First-principles data

compound, symmetry, case, lab value, method, remark, result
Hf2Ti4SiGeO16, I222, -, -, DFT (PBE), -, energy of mixing from HfTi2GeO8 and HfTi2SiO8 in the C222 structure -0.602 meV/atom
fcc cobalt, -, "(110) surface, 8.7 Å film", "bulk Co (A1, Fm-3m): band gap 0 eV (metallic, no gap)", DFT (PBEsol), -, computed band gap 0.0 eV
HfZr2TiSi4, Pm, "Nb substituting for Zr (site 1 of 2), 25% Nb", -, DFT (PBEsol), -, density of states within about 0.4 eV of the Fermi level 0.376 states/eV per atom
ordered Hf0.5Zr0.5N, Pmmn, "(100) surface, 4.7 Å film", -, DFT (r2SCAN), doubtful: it includes the strain energy of another functional's geometry, surface energy 2.7 J/m²
WP2, Cmc21, "(010) surface, 22.3 Å film", -, DFT (PBEsol), -, density of states within about 0.2 eV of the Fermi level 0.287 states/eV per atom
bcc tungsten, -, "(311) surface, 5.8 Å film", W (Im-3m): mean surface energy 2.9 J/m², DFT (PBE), -, surface energy 3.7 J/m²
Ti6BSi2, P-62m, -, -, DFT (PBE), -, density of states within about 0.4 eV of the Fermi level 0.718 states/eV per atom
GeC3Si6, Cm, "neutral Si vacancy (site 6 of 6), 30-atom cell, from the pure elements", -, PBE+D3, doubtful: it includes the strain energy of another functional's geometry, formation energy 1.3 eV
ordered Ge0.5Si0.5O2, P2_12_12, -, -, DFT (PBEsol), -, computed smallest direct gap 2.948 eV
Ga3 Se1 Te2, -, 2D slab, -, DFT (PBEsol), doubtful, electron affinity 3.5 eV
tetratantalum hafnium pentacarbide (HfTa4C5), C2/m, "neutral Hf antisite on the Ta site (site 1 of 2), 30-atom cell", -, DFT (PBEsol), -, density of states within about 0.4 eV of the Fermi level 0.279 states/eV per atom
Al5 Mo3, Pmmm, "substitutional Nb on the Mo site (next to 8 Al and 4 Mo), 8.33% Nb", -, DFT (PBE), -, density of states within about 0.4 eV of the Fermi level 0.616 states/eV per atom
wurtzite aluminum nitride, -, "(11-20) surface, 9.4 Å film", AlN (P63mc): electron affinity 1.9 eV, PBE+D3, -, electron affinity 2.9 eV
Cu1 Fe3, Pm-3m, -, -, EAM (force field), -, shear modulus (Hill average) 32.88 GPa; Young's modulus (Hill average) 89.80 GPa; highest zone-centre vibration of the computed cell 264.8 cm⁻¹; energy of mixing from Fe and Cu in the Fm-3m structure 6.666 meV/atom; Poisson's ratio (Hill average) 0.366; longitudinal speed of sound in a polycrystal 4.407 km/s
In2Al3P5, Imm2, "(100) surface, 4.0 Å film", -, RPBE+D3(BJ), -, electron affinity 3.6 eV
trigonal tellurium, P3_121, "(0001) surface, 5.9 Å film", Te (P3121): ionisation energy 4.9 eV (photoemission threshold), DFT (PBEsol), -, ionization potential 5.7 eV
B20 NiSi, P213, "(001) surface, 9.0 Å film", -, DFT (r2SCAN), doubtful: it includes the strain energy of another functional's geometry, surface energy 1.0 J/m²
Zr2GeSiO8, I-4, "Bi substituting for Zr (site 1 of 2), 1 in 4", -, MACE-MPA-0 (machine-learned potential), -, substitution energy 7.7 eV
sodium hexafluorophosphate (NaPF6), R-3, "neutral P vacancy, 32-atom cell", -, DFT (PBEsol), -, net spin moment of the cell 5 μB; largest spin moment on one atom 0.631 μB
monoclinic ZrO2, P21/c, "(001) surface, 10.3 Å film", ZrO2 (phase not stated): electron affinity 2.4 eV, HSE06@PBE, -, electron affinity 2.8 eV
K1 Ni2 Se2, I4/mmm, -, -, DFT (LDA), -, density of states within about 0.4 eV of the Fermi level 1.132 states/eV per atom
ordered MoS1.25Se0.75, P3m1, "neutral Se antisite on the S site (site 5 of 5), 36-atom cell", -, PBE+D3(BJ), -, mean outward shift of the defect site's first shell of neighbours 0.042 Å; largest shift of a host atom 0.047 Å
ThRu2Ge2, I4/mmm, -, -, PET-OMat-S (machine-learned potential), -, volume 19 Å³ per atom
HfZr2Se6, C2/m, "sheet, 1 layer", -, DFT (PBEsol), -, electron affinity 5.2 eV
Br1 F1 N2 Ti2, Pmm2, "2D slab, 2 layers", -, LDA+U, doubtful, electron affinity 5.3 eV
tin(IV) sulfide (SnS2), Fd-3m, "(001) surface, 10.4 Å film", -, DFT (PBEsol), -, surface energy 0.4 J/m²
C2 Hf2 N3 Ti3, R3m, -, -, DFT (PBE), -, density of states within about 0.4 eV of the Fermi level 0.301 states/eV per atom
bct indium, -, "Mg at a substitutional site, 1 in 27", -, DFT (r2SCAN), -, substitution energy -0.2 eV
Ge3 Pd2 Pt4, Amm2, "(010) surface, 11.6 Å film", -, DFT (LDA), -, surface energy 1.7 J/m²
Cd1 Li2 Pd1, Fm-3m, -, -, DFT (PBE), -, volume 15 Å³ per atom
Al3Ga3As4Sb2, Cm, "(010) surface, 18.8 Å film", -, DFT (PBE), -, electron affinity 4.1 eV
spinel cadmium gallate, -, "neutral Ga vacancy, 28-atom cell", -, DFT (PBE), -, net spin moment of the cell 2.998 μB; largest spin moment on one atom 0.364 μB